| Compound | Symmetry | System | Theory | Incompressibility [GPa] |
|---|---|---|---|---|
| ZnRh7 | #225 | - | PET-MAD-S 1.6 (machine-learned potential) | 231 |
| Cd2InSbO6 | #146 | - | MACE-MPA-0 (machine-learned potential) | 141 |
| Pb2HgS3 | I4/mmm | - | MACE-MPA-0 (machine-learned potential) | 23 |
| Ag2CuAl4 | #160 | - | MACE-MPA-0 (machine-learned potential) | 87 |
| TiMn4Mo5 | #123 | - | DFT-PBEsol | 226 |
| PbCdSn2S4 | P2/m | - | DFT (r2SCAN) | 62 |
| CuTi | #221 | on the lattice of CuHf | DFT-PBEsol | 70 |
| Ti3Te2Se | R32 | - | PET-OMat-S (machine-learned potential) | 96 |